First-principles data

Ru substituting for Co at the coincidence interface of Si-terminated CoSi2(111) with Si-terminated 3C-SiC(111), one solute atom per 1.10 nm², matched at 9:13 surface cells, rotated by 13.9°, SiC strained by 1.5% and 1.5% | r²SCAN (remark: not checked against measurements; an idealized interface, with no sites tried inside the SiC) | E_seg,FS (substitutional site in bulk CoSi2, solute on the CoSi2 fracture surface, negative if favourable) -0.63 eV
alpha-Al2O3 (R-3c), Cl on O's site next to Ge on Al's site, in its lowest form at each charge | HSE06 (remark: not checked against measurements) | lowest eigenvalue of the elastic dipole tensor in charge state 0 (positive for lattice expansion) 25.7 eV | median of the three elastic dipole tensor eigenvalues for the defect with charge 0 (positive when the crystal tends to expand) 37.1 eV | largest principal value of the elastic dipole tensor in charge state 0 (positive for lattice expansion) 43.9 eV
H in place of one Al atom in the top plane of the Al-terminated γ-TiAl(110) surface, indices of the four-atom cell, H sits at the side of the vacancy, whose formation is included | BEEF-vdW on rescaled rev-vdW-DF2 geometries (remark: the same calculation in rev-vdW-DF2 missed its lab check on pure metals) | E_subst(H_Al) relative to ½ H2(g) and Al(s) 0.78 eV | energy of the impurity at this site relative to the same kind of site 5.5 Å deep (negative means more stable here) -1.45 eV
Mg_4 on unpassivated Si(100) p(2×2) (buckled-dimer reconstruction), most favorable adsorption geometry found, cluster unreacted with the surface | PBEsol (remark: the same calculation in r2SCAN+rVV10 missed its lab check; may include a change of the surface itself) | island binding energy per atom with respect to well-separated adatoms (> 0 if bound) 0.13 eV | reaction energy for cluster(N) → cluster(N−1) + isolated adatom, all adsorbed 0.49 eV
In-Ga-Zn oxide (amorphous, 3:2:1 metal atomic ratio), Ga atom (bonded to 5 O at 1.87 to 2.15 Å), non-defective cell, melt-quench realization 6 | r²SCAN with semicore states (remark: such values missed their lab check; a learned potential made the glass) | nuclear quadrupole coupling constant C_Q of ⁷¹Ga -12.8 MHz
In-Ga-Zn oxide (amorphous, 2:1:2 metal atomic ratio), In atom (neighbours O at 2.11, 2.15, 2.23, 2.23, 2.29 and 2.36 Å; nearest metal Ga at 3.15 Å; 3.82 Å from the defect) at an O vacancy (charge +2; the missing O was bonded to 1 In, 1 Ga and 1 Zn; nearest metals Ga at 1.9 Å, Zn at 2.0 Å, In at 2.6 Å, Ga at 3.3 Å and Ga at 3.3 Å) | LAK on r²SCAN geometries (remark: such values missed their lab check, which had only other elements; a learned potential made the glass; includes a lasting rearrangement of the glass) | ¹¹⁵In quadrupolar coupling constant C_Q -133 MHz | EFG tensor asymmetry 0.65
hafnon (hafnium orthosilicate), B–P defect pair (B_Si–P_Si), charge +1, spin 1/2, about Cs symmetry, nucleus: Hf with 8 O at 2.06 to 2.32 Å, 2.32 Å from the atom with the most spin | DD-PBE0 on HSE06 geometries (remark: the isotropic part lacks core polarization) | isotropic component of the ¹⁷⁷Hf hyperfine tensor -10.8 MHz | ¹⁷⁷Hf dipolar HFC A_dip (A∥ = A_iso + 2A_dip) -0.72 MHz
lone Mn ad-atom on Au(111) | transition-state theory on RPBE with r²SCAN+rVV10's prefactor (remark: the same calculation in r2SCAN+rVV10 missed its lab check on barriers; the prefactor is assumed, and may be tenfold off) | surface exchange rate per path for the adatom at 25 °C 1.9e+07 s⁻¹ | surface exchange rate per path for the adatom at 100 °C 2e+08 s⁻¹ | surface exchange rate per path for the adatom at 250 °C 2.9e+09 s⁻¹ | surface exchange rate per path for the adatom at 400 °C 1.3e+10 s⁻¹
interstitial H near the interface of SiO2 on GaN(1-100), 0.1 Å into the amorphous SiO2 from interface 1, bonded to 1 N at charge +1, bonded to 1 N at charge -1 | TASK (remark: one site in one model; the H stays a proton, with its electrons on the stack's own atoms; its depth differs with its charge; the same calculation in HSE06 missed its lab check) | energy of the +1/0 transition level relative to the valence-band edge of GaN 2.51 eV
(101) surface of α-cristobalite SiO2 with a single-silanol density of 4.9 nm⁻², etch step (*CH2)(*O)2SiF + H(g) → (*CH2)(*O)SiHF + *O• (H• breaking the Si-O back bond, from the Si side; CH2 in place of one of the site's O neighbours), 1.63 nm² supercell | r²SCAN+rVV10 (remark: the saddle may be that of another motion) | Si-H distance at the transition state (a bond that the reaction forms) 1.48 Å | scissile Si–O bond length in the transition structure 3.02 Å
gas-phase dissociative ionization e⁻ + ZrH(NHMe)3 → ZrH(NHMe)2 + NHMe⁺ (rearranged) + 2 e⁻ | CCSD(T)//ωB97X-D3(BJ) (remark: not checked against measurements) | E_th (thermochemical, 0 K) 10.16 eV
monoclinic HfO2(-111) fluorinated to 18.3 F atoms/nm², C atom (bonded to 3 H and C; 1.9 Å above the adsorbate-free surface's top heavy atom) of intact adsorbed ZnEt2, adsorbed at an areal density of 0.76/nm² | PBEsol ΔSCF on r²SCAN+rVV10 geometries (remark: its lab check passed, but had no case like this; the surface is metastable, as it has a lower form; a bond of the surface opens) | C 1s binding energy (referenced to the vacuum level of the adsorbate-free surface, calibrated to one measured line) 289.85 eV